Formula & Symmetry & System & Method & Remark & Specific surface energy [J/m²] \\
\hline
ZrNbN2 & P-6m2 & (11-20) surface, 7.7 Å film & PBE & - & 2.33 \\
NbVO₅(100) surface & No. 31 & 5.6 Å film & PBE & - & 0.39 \\
La2Ni2Ga3Al & Cmmm & (100) surface, 4.2 Å film & r²SCAN & doubtful: it includes the strain energy of another functional's geometry & 1.31 \\
TaSi2 & I4/mmm & (001) surface, 4.1 Å film & PBE & doubtful: it includes the strain energy of another functional's geometry & 2.04 \\